Simulation summary

Within DFT-PBEsol, the band of the symmetric Ge-H stretch of GeH3 bonded to Ge (one mode per cell) at the reacting site after the step GeH4(g) → GeH3* + H* (at neighbouring atoms of two dimers in one row (bare Ge and bare Ge)) on clean Si(001)-2×1 (2.4 nm² cell) (remark: not checked against measurements; the product may have lower forms) is found to have an infrared intensity (per cell, field normal to the surface) of 27 km/mol.
Within rev-vdW-DF2, the band of the rock of NH2 bonded to Hf (one mode per cell) at the reacting site after the step O-HfCl3* + NH3 → O-HfCl2(NH2)* + HCl (earlier: HfCl4 binds at O-H and loses Cl as HCl) on (101) surface of α-cristobalite SiO2 with 4.9 Q³ silanols/nm² (1.6 nm² per periodic cell) (remark: not checked against measurements; the product may have lower forms) is found to have an infrared intensity (per cell, field normal to the surface) of 0.1 km/mol.